Simulation summary

crystal  system  method  remark  induced OOP polarization at 1 MV/cm (dielectrically softer sense) [μC cm⁻²]  capacitive energy density at 1 MV/cm (E ⊥ film plane, softer bias direction) [J/cm³]
rutile TiO2 with 1 Mg for Ti and 1 O vacancy in 8 formula units  lowest arrangement found, (001) film at -2% biaxial strain, space group Cm, the ideal rutile cell's axes a ≤ b, single domain at 0 K and fixed strain  DFT (PBEsol)  the same calculation in r2SCAN+rVV10 missed its lab check; the cell is polar, so this may be a frozen ferroelectric's response; r2SCAN+rVV10 missed a lab check of how strain shifts anatase's soft mode; undoped rutile TiO2 comes out much too soft  9.31  4.55